Calculated properties

At the r2SCAN meta-GGA level, hydrogen at an interstitial site in orthorhombic NiSi (Pnma) (ground-state configuration, H adjacent to 3 Ni and 2 Si) shows a closest H-Ni contact of 1.68 angstrom, a closest H-Si contact of 1.89 angstrom and a shortest distance from H to any Ni site of the undistorted host lattice of 1.67 angstrom.